DFT results

Rb3KHg2F9 (P-3m1) / r2SCAN meta-GGA / 2p-projected electron count per F site in the occupied bands 5.7 / centroid of the occupied F 2p PDOS (E_F = 0) -2.60 eV
Mg4W2O9 (C2/c) / HSE06 hybrid DFT / calculated bandgap energy 1.56 eV